DFT results

## electron-impact dissociative attachment of SeI3 gas forming SeI2 and I⁻
CCSD(T)//ωB97X-D3(BJ) results
remark: not checked against measurements
thermochemical threshold energy at 0 K: -2.72 eV

## electron-impact dissociative attachment of SiOCl(OH) gas forming SiO(OH) and Cl⁻
PBE0-D3(BJ)//ωB97X-D3(BJ) results
remark: not checked against measurements
thermochemical threshold energy at 0 K: 0.90 eV

## the gas-phase dissociative electron attachment e⁻ + i-Si4H10 → SiH(SiH3)2 + SiH3⁻
B2GP-PLYP-D3(BJ)//ωB97X-D3(BJ) results
remark: not checked against measurements
thermochemical threshold energy at 0 K: 1.87 eV

## gas-phase ion-pair dissociation e⁻ + ReOCl3 → ReOCl2⁺ + Cl⁻ + e⁻
ωB97M-V//ωB97X-D3(BJ) results
remark: not checked against measurements; a ground state's spin is unsure
thermochemical threshold energy at 0 K: 8.62 eV

## the gas-phase dissociative ionization e⁻ + RuCpCl(CO)2 → RuCp(CO)2 + Cl⁺ + 2 e⁻
r²SCAN-D4//ωB97X-D3(BJ) results
remark: not checked against measurements
thermochemical threshold energy at 0 K: 16.34 eV

## gas-phase dissociative ionization e⁻ + Si2H5(NiPr2) → SiH3SiH2NCH(CH3)2 + iPr⁺ + 2 e⁻, parent molecule: (diisopropylamino)disilane
CCSD(T)//ωB97X-D3(BJ) results
remark: not checked against measurements
thermochemical threshold energy at 0 K: 10.91 eV

## gas-phase electron-impact dissociative ionization e + HfFCl2 → HfFCl⁺ + Cl + 2e
ωB97M-V//ωB97X-D3(BJ) results
remark: not checked against measurements
thermochemical threshold energy at 0 K: 12.75 eV

## gas-phase dissociative electron attachment e⁻ + ZrF2(NMe2) → ZrF(NMe2)⁻ + F
r²SCAN-D4//ωB97X-D3(BJ) results
remark: not checked against measurements
thermochemical threshold energy at 0 K: 6.43 eV

## PdF + O⁺ + 2e⁻ channel in the electron ionization of gas-phase PdOF
ωB97M-V//ωB97X-D3(BJ) results
remark: not checked against measurements
thermochemical threshold energy at 0 K: 16.30 eV

## the gas-phase dissociative electron attachment e⁻ + SiH2Br2 → SiHBr2⁻ + H
r²SCAN-D4//ωB97X-D3(BJ) results
remark: not checked against measurements
thermochemical threshold energy at 0 K: 1.23 eV

## gas-phase dissociative ionization e⁻ + Mo(MeCp) → Mo⁺ + MeCp + 2 e⁻
CCSD(T)//ωB97X-D3(BJ) results
remark: not checked against measurements
thermochemical threshold energy at 0 K: 9.36 eV

## dissociative electron ionisation of an isolated PCl2(NCO) molecule into PCl2⁺, neutral NCO and 2 outgoing electrons
ωB97M-V//ωB97X-D3(BJ) results
remark: not checked against measurements
thermochemical threshold energy at 0 K: 12.09 eV

## the gas-phase dissociative electron attachment e⁻ + Hf(EtCp)(NMe2) → Hf(NMe2) + EtCp⁻
ωB97M-V//ωB97X-D3(BJ) results
remark: not checked against measurements; spin-contaminated
thermochemical threshold energy at 0 K: 2.49 eV

## gas-phase dissociative electron attachment e⁻ + Si(O)Me → SiMe⁻ + O
ωB97M-V//ωB97X-D3(BJ) results
remark: not checked against measurements
thermochemical threshold energy at 0 K: 5.38 eV

## the gas-phase dissociative ionization e⁻ + TiMeF → TiF + CH3⁺ + 2 e⁻
B2GP-PLYP-D3(BJ)//ωB97X-D3(BJ) results
remark: not checked against measurements
thermochemical threshold energy at 0 K: 12.49 eV

## gas-phase dissociative electron attachment e⁻ + HfCpCl2 → HfCpCl⁻ + Cl
PBE0-D3(BJ)//ωB97X-D3(BJ) results
remark: not checked against measurements
thermochemical threshold energy at 0 K: 4.62 eV